Within Tersoff (force field), 2H-SiGe (+4.5% biaxial strain in the (0001) plane) is found to have a volume of 23 Å³/atom.
Within SevenNet-0 (machine-learned potential), tetragonal Hf1 O6 Pb2 Sn1 [P4/m] (-1.5% biaxial strain in the (001) plane) is found to have a volume of 14 Å³/atom.
Within DFT-PBEsol, trigonal Al2 As3 Ga1 [P3m1] (+1% biaxial strain in the (11-20) plane) is found to have a volume of 23 Å³/atom.
Within DFT-PBEsol, CsAg2In2As3 [P-4m2] (+0.75% biaxial strain in the (001) plane) is found to have a volume of 26 Å³/atom.